DFT results

We ran r²SCAN+rVV10 on the (0001) surface of TlYS2 (space group R-3m) and found that its semilocal ionization energy is 4.05 eV and its semilocal EA is 2.32 eV.
We ran r²SCAN+rVV10 on a (100) slab of Cs2MgTe2 (space group P4_2/mcm) and found that its semilocal ionization energy is 3.61 eV and its semilocal EA is 0.96 eV.
When a (100) slab of PbHf3Si4O16 (space group P-4m2) is calculated with r²SCAN+rVV10, the semilocal ionization energy is 8.24 eV and the semilocal EA is 5.81 eV.
When the (0001) surface of La3BiO6 (space group R-3) is calculated with r²SCAN+rVV10, the semilocal ionization energy is 3.72 eV and the semilocal EA is 0.66 eV.
We ran r²SCAN+rVV10 on a (001) slab of Li2In5As3Te4 (space group I-4m2) (against: TiO2) and found that its semilocal ionization energy is 4.34 eV and its semilocal EA is 3.46 eV.
We ran r²SCAN+rVV10 on a (100) slab of TlAl7P8S32 (space group I-4) and found that its semilocal ionization energy is 6.98 eV and its semilocal EA is 4.65 eV.
When a (100) slab of Li2TlCa4InO8 (space group I4mm) (against: TiO2) is calculated with r²SCAN+rVV10 (remark: a learned potential puts a cut that couldn't be used 0.09 J/m² lower), the semilocal ionization energy is 4.50 eV and the semilocal EA is 4.03 eV.
When the (01-12) surface of K3Ir2H9 (space group R-3c) is calculated with r2SCAN, the semilocal ionization energy is 4.15 eV and the semilocal EA is 1.38 eV.